* film of amorphous Zr0.8Sr0.2O1.1N0.47 on GaN: dielectric-dependent PBE0 (remark: a learned potential made the glass) calculated insulator gap 4.006 eV
* film of amorphous Ge0.7Si0.3O2 on ML WSe2: dielectric-dependent PBE0 (remark: a learned potential made the glass; this method failed its lab check) calculated insulator gap 7.446 eV
* amorphous Ta0.7Zr0.3O2.35 on GaN: dielectric-dependent PBE0 (remark: a learned potential made the glass) calculated insulator gap 5.540 eV
* film of amorphous Zr0.6Dy0.4O1.54N0.17 on Ge: dielectric-dependent PBE0 (remark: a learned potential made the glass; this method failed its lab check; 4f levels left out) calculated insulator gap 4.697 eV
* film of amorphous Ta2O5 on Si: dielectric-dependent PBE0 (remark: a learned potential made the glass; this method failed its lab check) calculated insulator gap 5.679 eV
* film of amorphous Hf0.6Ho0.4O1.8 on GaN: dielectric-dependent PBE0 (remark: a learned potential made the glass; 4f levels left out) calculated insulator gap 5.991 eV
* film of amorphous Lu0.6Y0.4O1.5 on GaN: dielectric-dependent PBE0 (remark: a learned potential made the glass) calculated insulator gap 5.684 eV
* film of amorphous Si0.7Y0.3O1.35N0.34 on GaN: dielectric-dependent PBE0 (remark: a learned potential made the glass) calculated insulator gap 6.222 eV
* film of amorphous Si0.9Ga0.1O1.67N0.19 on ML MoTe2: dielectric-dependent PBE0 (remark: a learned potential made the glass; this method failed its lab check) calculated insulator gap 8.167 eV
* film of amorphous Ba0.9Ti0.1O1.1 on GaN: dielectric-dependent PBE0 (remark: a learned potential made the glass) calculated insulator gap 4.165 eV
* film of amorphous Ta0.6Ba0.4O1.9 on GaN: dielectric-dependent PBE0 (remark: a learned potential made the glass) calculated insulator gap 6.416 eV
* film of amorphous Zn0.7Be0.3O0.61N0.26 on Ge: dielectric-dependent PBE0 (remark: a learned potential made the glass; this method failed its lab check) calculated insulator gap 2.853 eV
* film of amorphous La0.9Si0.1O1.13N0.28 on GaN: dielectric-dependent PBE0 (remark: a learned potential made the glass) calculated insulator gap 3.699 eV
* film of amorphous Al0.5Si0.5O1.07N0.46 on GaN: dielectric-dependent PBE0 (remark: a learned potential made the glass) calculated insulator gap 6.415 eV
* film of amorphous Si0.9Al0.1O1.95 on Si: dielectric-dependent PBE0 (remark: a learned potential made the glass; this method failed its lab check) calculated insulator gap 9.319 eV
* amorphous Al0.9Sc0.1O1.09N0.27 on Si: dielectric-dependent PBE0 (remark: a learned potential made the glass; this method failed its lab check) calculated insulator gap 5.985 eV
* film of amorphous Al0.5La0.5O0.91N0.39 on GaN: dielectric-dependent PBE0 (remark: a learned potential made the glass) calculated insulator gap 4.230 eV
* film of amorphous AlGaO3 on GaN: dielectric-dependent PBE0 (remark: a learned potential made the glass) calculated insulator gap 5.827 eV
* film of amorphous HfSiO4 on ML MoS2: dielectric-dependent PBE0 (remark: a learned potential made the glass; this method failed its lab check) calculated insulator gap 7.560 eV
* amorphous Mg0.9Zn0.1O1 on 4H-SiC: dielectric-dependent PBE0 (remark: a learned potential made the glass) calculated insulator gap 5.304 eV
* film of amorphous Hf0.9P0.1O2.05 on GaN: dielectric-dependent PBE0 (remark: a learned potential made the glass) calculated insulator gap 6.395 eV
* film of amorphous Y0.5Zr0.5O1.27N0.32 on 4H-SiC: dielectric-dependent PBE0 (remark: a learned potential made the glass) calculated insulator gap 4.502 eV
* film of amorphous B0.7Si0.3O1.65 on GaN: dielectric-dependent PBE0 (remark: a learned potential made the glass) calculated insulator gap 10.208 eV
* film of amorphous AlO0.33N0.78 on InGaP2: dielectric-dependent PBE0 (remark: a learned potential made the glass; this method failed its lab check) calculated insulator gap 4.363 eV
* film of amorphous La0.8Sc0.2O1.5 on 4H-SiC: dielectric-dependent PBE0 (remark: a learned potential made the glass) calculated insulator gap 5.325 eV
* film of amorphous GaNdO3 on Si: dielectric-dependent PBE0 (remark: a learned potential made the glass; this method failed its lab check; 4f levels left out) calculated insulator gap 5.162 eV
* film of amorphous Sc0.7Mg0.3O1.35 on SiGe3: dielectric-dependent PBE0 (remark: a learned potential made the glass; this method failed its lab check) calculated insulator gap 5.845 eV
* film of amorphous Hf0.6Sm0.4O1.8 on GaN: dielectric-dependent PBE0 (remark: a learned potential made the glass; 4f levels left out) calculated insulator gap 5.967 eV
* film of amorphous CaO on 4H-SiC: dielectric-dependent PBE0 (remark: a learned potential made the glass) calculated insulator gap 4.768 eV
* film of amorphous Si0.8Sm0.2O1.9 on 4H-SiC: dielectric-dependent PBE0 (remark: a learned potential made the glass; 4f levels left out) calculated insulator gap 8.193 eV
* film of amorphous Ho0.7Tb0.3O1.5 on GaN: dielectric-dependent PBE0 (remark: a learned potential made the glass; 4f levels left out) calculated insulator gap 5.635 eV
* film of amorphous Sc0.9Zn0.1O1.45 on GaN: dielectric-dependent PBE0 (remark: a learned potential made the glass) calculated insulator gap 5.768 eV